Calculated properties

Crystal; Symmetry; System; Theory; Volume [Å³/atom]
SrCa3Cu4; P3m1; +2% uniaxial strain along [1-100]; r²SCAN; 27.8
arsenic(III) fluoride; Ama2; -; LDA; 13.6
ZrPdHg2; P4/mmm; -; r²SCAN; 19.9
WGa8; I4/mmm; -; PBEsol; 16.3